[r2SCAN meta-GGA] Ge (Fd-3m), interstitial F at the Lomer edge dislocation, Burgers vector 1/2⟨110⟩, line along ⟨110⟩, glide plane (001), core structure: 5/7 ring, one defect per 16.1 Å of line (remark: the crystal between the cell's cores is strongly sheared): distance from F to its nearest atom (in the bulk, charge +1) = 1.90 Å, Löwdin charge of F (in the bulk, charge +1) = -0.44 e